DFT results

According to r2SCAN+rVV10, a loss peak (mostly the O-H stretch of weakly hydrogen-bonded OH bonded to Si; the lower in wavenumber of 2 such) in the infrared difference spectrum (after less before, reacting groups only, field normal to the surface, 20 cm-1 line width) of the step O-H* + Hf(MeCp)2Me(OMe) → O-Hf(MeCp)2(OMe)* + CH4 on (101) surface of α-cristobalite SiO2 with 4.9 Q³ silanols/nm² (1.6 nm² surface cell) (remark: such values missed their lab check in r2SCAN+rVV10; the product may have lower forms) has a harmonic normal-mode frequency of 3697 cm^-1.